Computed values

CsRbClI [#99], (001) plane strained biaxially by -3.6%; PBEsol; lattice constant a: 4.811 Å; lattice constant c: 7.866 Å; density: 3.473 g/cm³; mean distance to the nearest neighbour: 3.294 Å; shortest distance from Rb to its first shell of neighbours: 3.152 Å; longest distance from Rb to its first shell of neighbours: 3.455 Å